{"compound": "BaMgCu", "space_group": "P4/nmm", "method": "DFT-r2SCAN", "ΔH_f [eV per atom]": -0.01}
{"compound": "rhombohedral Ga7P3N2Sb2", "space_group": "R3m", "method": "DFT-PBEsol", "electronic density of states near the Fermi level (within about 0.4 eV) [states/eV per atom]": 0.130}
{"compound": "orthorhombic Ga3AsSb2", "space_group": "Cmc2_1", "method": "DFT-HSE06", "remark": "doubtful: it includes the strain energy of another functional's geometry", "ΔH_f [eV per atom]": -0.29}
{"compound": "trigonal MnRu3Ga2", "space_group": "P-3m1", "method": "DFT-PBEsol", "electronic density of states near the Fermi level (within about 0.2 eV) [states/eV per atom]": 0.602, "DOS spin polarization near E_F [%]": 16.96, "Voigt–Reuss–Hill shear modulus [GPa]": 119.0, "polycrystalline Young's modulus (Hill) [GPa]": 306.5, "C11 [GPa]": 418.8, "C12 [GPa]": 157.0}
{"compound": "trigonal KCdSbCl6", "space_group": "P312", "system": "-3% biaxial strain parallel to (0001)", "method": "DFT-r2SCAN", "E_strained − E_unstrained [meV/atom]": 5.770, "⟨σ_∥⟩ (tension positive) [GPa]": -0.974}
{"compound": "Mg3Zn4O7", "space_group": "R3m", "system": "+2% biaxial strain in the (0001) plane", "method": "DFT-PBEsol", "remark": "without LO-TO splitting", "highest optical phonon frequency at Γ [1/cm]": 627}
{"compound": "tetragonal CdY2Ag", "space_group": "P4/mmm", "system": "+2.4% biaxial (001) strain at constant perpendicular cell length", "method": "DFT-PBEsol", "remark": "doubtful: differences from other cells or methods may come from unequal k-meshes, smearings or other settings", "lowest zone-centre optic mode frequency (negative when imaginary) [1/cm]": 71.09}
{"compound": "scheelite-type ScVO4", "method": "DFT-r2SCAN", "lattice constant a [angstrom]": 4.865, "cell length c [angstrom]": 10.63, "D_calc [g cm⁻³]": 4.221, "average nearest-neighbour interatomic distance [angstrom]": 1.810, "minimum pair distance r_min around V sites [angstrom]": 1.732, "experimental value": "ScVO4 (I41/amd): density = 3600 kg/m³, or 3.6 g/cm³"}
{"compound": "orthorhombic MoGeSi", "space_group": "Fdd2", "method": "DFT-HSE06", "calculated energy gap [eV]": 0.00}
{"compound": "trigonal Y2CF2", "space_group": "P-3m1", "method": "DFT-PBEsol", "ΔH_f [eV per atom]": -2.47}
{"compound": "PtAu2Zn", "space_group": "P4/mmm", "method": "DFT-r2SCAN", "D_calc [g cm⁻³]": 17.10, "average nearest-neighbour interatomic distance [angstrom]": 2.802, "lattice constant a [angstrom]": 3.962, "cell length c [angstrom]": 4.049, "mean distance between the platinum site and the 12 closest atoms [angstrom]": 2.822}
{"compound": "monoclinic Lu3ScC2F4", "space_group": "Cm", "method": "HSE06+D3(BJ)", "ΔH_f [eV per atom]": -2.56}